DFT results

Calculations on a neutral Fe vacancy defect (next to 3 Fe, 1 Mn and 8 Ni) in Mn₂Fe₃Ni₅ (space group P2/m, #10) (30-atom cell) with SOGGA11 (remark: doubtful: the cells may be in different spin or electronic states, so their differences needn't come from the stated change) yield a density of states within about 0.4 eV of the Fermi level of 1.186 states/eV per atom.
With PBEsol, we obtain for a neutral Au-on-Sc antisite in ScPtAu (space group I4mm) (27-atom cell) a density of states within about 0.4 eV of the Fermi level of 0.452 states/eV per atom.
Calculations on an Al atom occupying an In lattice site in Cu3Au-type Ni₃In (1 in 8) with HSE06 yield a density of states within about 0.4 eV of the Fermi level of 0.322 states/eV per atom, a spin polarisation near the Fermi level of -16.99 %, a net spin moment of the cell of 11.26 μB and a largest spin moment on one atom of 0.602 μB.
Calculations on Pd substituting for In in α′-Ag3In (space group Pm-3m) (1 in 8) with HSE06 yield a density of states within about 0.4 eV of the Fermi level of 0.254 states/eV per atom.
Calculations on Sc₆ZnIn (space group P4/mmm, #123) with HSE06 yield a density of states within about 0.4 eV of the Fermi level of 1.092 states/eV per atom.
With r2SCAN, we obtain for Mg₃Y₂Cu (space group R3̄m, #166) a density of states within about 0.4 eV of the Fermi level of 0.815 states/eV per atom.
Calculations on Y₂Pd₂Pt₄Si (space group C2/m, #12) with AM05 yield a density of states within about 0.4 eV of the Fermi level of 0.309 states/eV per atom.
With LDA, we obtain for Au7In2Ga2 (space group C2/m) a density of states within about 0.4 eV of the Fermi level of 0.285 states/eV per atom.
Calculations on TaMo₂SnS₈ (space group P6̄m2, #187) with rev-vdW-DF2 yield a density of states within about 0.4 eV of the Fermi level of 0.243 states/eV per atom.
Calculations on a neutral Nb vacancy defect (site 3 of 3) in Nb₃Mo₃CN₅ (space group P3m1, #156) (48-atom cell) with PBEsol yield a density of states within about 0.4 eV of the Fermi level of 0.447 states/eV per atom.
Calculations on a neutral O vacancy defect in Hf₆O (space group R3̄, #148) (28-atom cell) with PBEsol yield a density of states within about 0.4 eV of the Fermi level of 0.680 states/eV per atom.
With r2SCAN, we obtain for a neutral Ge vacancy (5-fold site) in Sr2MgIr4Ge3 (space group P-4m2) (30-atom cell) a density of states within about 0.4 eV of the Fermi level of 0.378 states/eV per atom.